{"compound": "Ba0.892Ca0.108O", "space_group": "Fm-3m", "system": "random alloy", "method": "HSE06", "calculated E_gap [eV]": 3.45}